We ran derived from HSE06, and from a hydrogen-like model (on r²SCAN+rVV10's band mass), and from the study of a defect (r²SCAN+rVV10, against HSE06's band edges) on a chlorine-for-selenium substitution (Cl_Se) in Y7As3Se6 (C2/m) and found that its formation energy of ionized Cl with the Fermi level at the conduction band minimum is -0.49 eV.